{"compound": "MgCdZn2Te3Se", "space_group": "Cm", "method": "HSE06 hybrid DFT", "remark": "doubtful: it includes the strain energy of another functional's geometry", "E_mix (ref. MgCdZn2Te4 and MgCdZn2Se4, both I-42m) [meV atom⁻¹]": 9.420}